Calculated properties

| crystal | symmetry | case | method | remark | result |
|---|---|---|---|---|---|
| (100)-oriented MoSi2-type Al2Fe surface | - | 7.4 Å thick layer | LDA | doubtful | work function 4.19 eV |
| hexagonal PbBr2 | P63mc | sheet, 2-layer slab | rVV10 | - | ⟨dNN⟩ 3.082 Å; thickness t measured between outermost atomic centres 9.702 Å; average interlayer distance d 6.264 Å |